Calculated properties

Calculations on the reaction OH* + BuNH2 → C4H10N* + H2O (BuNH2 = butylamine) on methylated amorphous SiO2 (a model of SiOCH), with 2.8 Si-CH3 and 1.4 OH per nm² (1.45 nm² cell) with r2SCAN+rVV10 (remark: one patch of a glass that a learned potential made; the slab may have a lower form) yield a H-O distance at the transition state (a bond that the reaction forms) of 1.19 Å, a Si-N distance at the transition state (a bond that the reaction forms) of 1.83 Å, a N-H distance at the transition state (a bond that the reaction breaks) of 1.32 Å, a Si-O distance at the transition state (a bond that the reaction breaks) of 1.98 Å, a lower bound on the transition state's imaginary frequency of 1043 cm-1 and a zero-point correction to the transition-state energy (relative to the separated reactants) of -0.04 eV.

With r2SCAN+rVV10, we obtain for the reaction Ru(EtCp)* + H2 → RuH(EtCp)* + H* (with that H on an atom that held the fragment) on hydroxylated monoclinic ZrO2(-111), with 4.5 bridging OH per nm², carrying the product of O-H* + Ru(EtCp)2 → O-Ru(EtCp)* + EtCpH (supercell area of 1.33 nm²) (remark: the precursor's own reaction is doubtful) a H-O distance at the transition state (a bond that the reaction forms) of 1.26 Å, a Ru-H distance at the transition state (a bond that the reaction forms) of 1.73 Å, a H-H distance at the transition state (a bond that the reaction breaks) of 1.04 Å and a lower bound on the transition state's imaginary frequency of 975 cm-1.

With r2SCAN+rVV10, we obtain for the reaction O-H* + MoO2Cl2 → O-MoOCl2(OH)* on amorphous HfO2 with 6.7 OH per nm² (1.19 nm² cell) (remark: one patch of a glass that a learned potential made) a H-O distance at the transition state (a bond that the reaction forms) of 1.16 Å, a Mo-O distance at the transition state (a bond that the reaction forms) of 1.83 Å, a O-H distance at the transition state (a bond that the reaction breaks) of 1.25 Å and a lower bound on the transition state's imaginary frequency of 359 cm-1.

Calculations on the reaction C4H9S* → C4H8 + S* + H* at a full inhibitor layer of butanethiol (bound by BuSH + OH* → C4H9S* + H2O; 4.1 per nm²) on W native oxide, modeled as a-WO3 with 4.1 OH/nm² (supercell area of 1.46 nm²) with r2SCAN+rVV10 (remark: one patch of a glass that a learned potential made) yield a H-O distance at the transition state (a bond that the reaction forms) of 1.16 Å, a S-C distance at the transition state (a bond that the reaction breaks) of 2.31 Å, a C-H distance at the transition state (a bond that the reaction breaks) of 1.41 Å, a lower bound on the transition state's imaginary frequency of 901 cm-1 and a zero-point correction to the activation barrier of -0.17 eV.

Calculations on the reaction Ru(dmpd)2 → C14H21Ru* + H* (by C-H scission; Ru(dmpd)2 = bis(2,4-dimethylpentadienyl)ruthenium) on Cu2O(100) with 5.6 bridging OH per nm² (a model of copper's native oxide) (1.43 nm² cell) with r2SCAN+rVV10 yield a H-O distance at the transition state (a bond that the reaction forms) of 1.25 Å, a C-Cu distance at the transition state (a bond that the reaction forms) of 1.91 Å, a C-H distance at the transition state (a bond that the reaction breaks) of 1.42 Å and a lower bound on the transition state's imaginary frequency of 1030 cm-1.

With r2SCAN+rVV10, we obtain for the reaction O-H* + Ti(OiPr)4 → O-Ti(OiPr)3* + iPrOH (first ligand exchange) on anatase TiO2(001) with a terminal hydroxyl coverage of 4.7 OH/nm² (surface supercell of 1.28 nm²) a H-O distance at the transition state (a bond that the reaction forms) of 1.28 Å, a Ti-O distance at the transition state (a bond that the reaction forms) of 2.38 Å, a O-H distance at the transition state (a bond that the reaction breaks) of 1.14 Å, a Ti-O distance at the transition state (a bond that the reaction breaks) of 1.94 Å and a lower bound on the transition state's imaginary frequency of 163 cm-1.

With r2SCAN+rVV10, we obtain for the reaction C3H9OSi* + H* → C3H10OSi at a full inhibitor layer of (dimethylamino)trimethylsilane (bound by SiMe3(NMe2) + H* → SiC3H9* + C2H7N; 2.7 per nm²) on amorphous Al2O3 with 7.2 OH per nm² (1.11 nm² cell) (remark: one patch of a glass that a learned potential made; the slab has a lower form) a H-O distance at the transition state (a bond that the reaction forms) of 1.22 Å, a O-H distance at the transition state (a bond that the reaction breaks) of 1.29 Å, a O-Al distance at the transition state (a bond that the reaction breaks) of 1.88 Å, a lower bound on the transition state's imaginary frequency of 906 cm-1 and a zero-point correction to the activation barrier of -0.10 eV.

With r2SCAN+rVV10, we obtain for the reaction C5H7O2* + H2O → Hacac + OH* at a full inhibitor layer of acetylacetone (enol) (bound by Hacac + OH* → C5H7O2* + H2O; 2.8 per nm²) on wz-CoO(0001) with 5.7 bridging OH nm⁻², as a model of the native oxide on cobalt (supercell area of 1.40 nm²) (remark: the saddle may be that of another motion) a H-O distance at the transition state (a bond that the reaction forms) of 0.99 Å, a O-Co distance at the transition state (a bond that the reaction forms) of 2.23 Å, a O-H distance at the transition state (a bond that the reaction breaks) of 2.48 Å, a O-Co distance at the transition state (a bond that the reaction breaks, shortest of 3) of 2.12 Å, a O-Co distance at the transition state (a bond that the reaction breaks, longest of 3) of 3.22 Å and a lower bound on the transition state's imaginary frequency of 65 cm-1.

Calculations on the reaction CHO2* + H2 → HCOOH + H* at a full inhibitor layer of HCOOH (bound by HCOOH → CHO2* + ½ H2; 6.7 per nm²) on bare Cu(111) surface (supercell area of 1.48 nm²) with r2SCAN+rVV10 yield a H-O distance at the transition state (a bond that the reaction forms) of 1.31 Å, a H-H distance at the transition state (a bond that the reaction breaks) of 0.96 Å, a O-Cu distance at the transition state (a bond that the reaction breaks, shortest of 3) of 2.12 Å, a O-Cu distance at the transition state (a bond that the reaction breaks, longest of 3) of 3.48 Å, a lower bound on the transition state's imaginary frequency of 886 cm-1 and a zero-point correction to the transition-state energy (relative to the separated reactants) of 0.06 eV.

Calculations on the reaction RuO3(OH)* + H2 → RuHO3* + H2O on TiN(111), with a full layer of O in the places of the next N, and H on one O in three, carrying the product of O-H* + RuO4 → O* and (RuO4·H)* (supercell area of 0.93 nm²) with r2SCAN+rVV10 (remark: the reference surface relaxed to a lower form) yield a H-O distance at the transition state (a bond that the reaction forms) of 1.52 Å, a Ru-H distance at the transition state (a bond that the reaction forms) of 1.66 Å, a H-H distance at the transition state (a bond that the reaction breaks) of 0.98 Å, a Ru-O distance at the transition state (a bond that the reaction breaks) of 2.02 Å, a lower bound on the transition state's imaginary frequency of 828 cm-1 and a zero-point correction to the transition-state energy (relative to the separated reactants) of 0.13 eV.

With r2SCAN+rVV10, we obtain for the reaction CHO2* + H2O → HCOOH + OH* at a full inhibitor layer of HCOOH (bound by HCOOH + NH2* → CHO2* + NH3; 4.3 per nm²) on a-Si3N4 slab terminated by NH2 (4.3 nm⁻²) and NH (4.3 nm⁻²) (supercell area of 1.16 nm²) (remark: one patch of a glass that a learned potential made; the slab has a lower form) a H-O distance at the transition state (a bond that the reaction forms) of 1.28 Å, a O-Si distance at the transition state (a bond that the reaction forms) of 1.84 Å, a O-H distance at the transition state (a bond that the reaction breaks) of 1.13 Å, a O-Si distance at the transition state (a bond that the reaction breaks) of 1.86 Å, a lower bound on the transition state's imaginary frequency of 174 cm-1 and a zero-point correction to the transition-state energy (relative to the separated reactants) of 0.06 eV.

Calculations on the reaction C5HF6O2* + H2 → Hhfac + H* at a full inhibitor layer of hexafluoroacetylacetone (enol) (bound by Hhfac → C5HO2F6* + ½ H2; 2.5 per nm²) on bare Ru(0001) surface (supercell area of 1.57 nm²) with r2SCAN+rVV10 yield a H-O distance at the transition state (a bond that the reaction forms) of 1.44 Å, a H-H distance at the transition state (a bond that the reaction breaks) of 0.94 Å and a lower bound on the transition state's imaginary frequency of 811 cm-1.

With r2SCAN+rVV10, we obtain for the reaction H2 → H* + H* (with one H going to the surface's O) on W(110), with half a layer of O in threefold hollows (2×1) (1.13 nm² cell) a H-O distance at the transition state (a bond that the reaction forms) of 1.23 Å, a H-H distance at the transition state (a bond that the reaction breaks) of 1.07 Å and a lower bound on the transition state's imaginary frequency of 1364 cm-1.

With r2SCAN+rVV10, we obtain for the reaction C4H10O3P* + H2O → BuPO3H2 + OH* at a full inhibitor layer of butylphosphonic acid (bound by BuPO3H2 → PC4H10O3* + ½ H2; 5.9 per nm²) on bare Mo(110) (1.54 nm² cell) a H-O distance at the transition state (a bond that the reaction forms) of 0.98 Å, a O-H distance at the transition state (a bond that the reaction breaks) of 2.37 Å, a O-Mo distance at the transition state (a bond that the reaction breaks, shortest of 3) of 2.27 Å, a O-Mo distance at the transition state (a bond that the reaction breaks, longest of 3) of 3.23 Å, a lower bound on the transition state's imaginary frequency of 219 cm-1 and a zero-point correction to the transition-state energy (relative to the separated reactants) of 0.08 eV.

With r2SCAN+rVV10, we obtain for the reaction pyridine → C5H4N* + H* (by C-H scission) on disordered RuO2 layer on Ru(0001), with 3.8 OH per nm² (a model of ruthenium's native oxide) (1.57 nm² cell) (remark: one patch of a glass that a learned potential made) a H-O distance at the transition state (a bond that the reaction forms) of 1.26 Å, a C-H distance at the transition state (a bond that the reaction breaks) of 1.26 Å and a lower bound on the transition state's imaginary frequency of 964 cm-1.

With r2SCAN+rVV10, we obtain for the reaction Si-H* + Ti(OiPr)4 → Si-Ti(OiPr)3* + iPrOH (ligand exchange on a hydrogen-ended surface) on dimerized Si0.5Ge0.5(100)-2×1 with one H adsorbed at each end of every dimer (surface supercell of 1.22 nm²) (remark: crowded by its periodic images; one random arrangement of the alloy) a H-O distance at the transition state (a bond that the reaction forms) of 1.06 Å, a Ti-Si distance at the transition state (a bond that the reaction forms) of 3.62 Å, a Si-H distance at the transition state (a bond that the reaction breaks) of 2.07 Å, a Ti-O distance at the transition state (a bond that the reaction breaks) of 1.99 Å and a lower bound on the transition state's imaginary frequency of 70 cm-1.